Calculated properties

Task: estimate the LDA result for GaIn$_{2}$As$_{3}$ in P6$_{3}$mc, hexagonal.
Answer: volume per atom 25.8 Å³ per atom

Task: estimate the PBE result for ordered Ta$_{0.75}$Nb$_{0.25}$P in Pmmm, orthorhombic.
Answer: enthalpy of formation -0.48 eV per atom

Q: What does PBEsol give for Sn$_{2}$CuAu in Imm2, orthorhombic (-0.5% uniaxial strain along [010])?
A: The volume per atom is 20.4 Å³ per atom.

Q: What does PBE give for W5Mo2 in C2/m (-2.4% biaxial strain in the (010) plane)?
A: The volume per atom is 15.6 Å³ per atom.

Task: estimate the LDA result for ordered Mg$_{0.375}$Zn$_{0.625}$O in Imm2, orthorhombic (+1.5% biaxial strain in the (010) plane, other dimensions held).
Answer: theoretical band gap 1.34 eV

Task: estimate the PBE result for NiLu$_{2}$B$_{2}$ in P4/mbm, tetragonal.
Answer: net magnetic moment μ 0.00 μB per atom

Q: What does PET-OMat-S (machine-learned potential) give for FeAgS$_{2}$O$_{8}$ in C2/m, monoclinic?
A: The volume per atom is 14.1 Å³ per atom.

Task: estimate the CHGNet 0.3.0 (machine-learned potential) result for Ni$_{3}$Ag$_{2}$SbO$_{8}$ in R$\bar{3}$m, rhombohedral.
Answer: lowest optical phonon frequency at Γ (imaginary shown as negative) -333.9 1/cm

Task: estimate the PBEsol result for GaNaK$_{2}$Cl$_{6}$ in Fm$\bar{3}$m, cubic (remark: doubtful).
Answer: volume per atom 25.4 Å³ per atom

Q: What does r2SCAN give for HfTi$_{3}$CN$_{3}$ in R3m, rhombohedral?
A: The volume per atom is 10.2 Å³ per atom.

Task: estimate the MACE-MPA-0 (machine-learned potential) result for Ba2YInSe5 in Cmc21.
Answer: enthalpy of formation -1.64 eV per atom

Task: estimate the PBE result for GaBe$_{3}$ in P$\bar{6}$m2, hexagonal (remark: doubtful).
Answer: average v$_{F}$ 11.70 10⁵ m/s